Computed values

## clean (010) face of orthorhombic NiSi (Pnma, shortest axis b), surface Si atom (bonded to 4 Ni and Si, and to O of the adsorbate; level with the adsorbate-free surface's top heavy atom) beside intact adsorbed H2O2, at a coverage of 0.89/nm²
r2SCAN+rVV10 results
remark: the thin slab distorts; the surface is metastable, as it has a lower form; at best metastable, as a reacted form is lower
shortest Si–Ni bond length: 2.23 angstrom
largest bonded Si–Ni distance: 2.40 angstrom
bonded Si–Si distance: 2.44 angstrom
surface–adsorbate Si–O bond length: 1.88 angstrom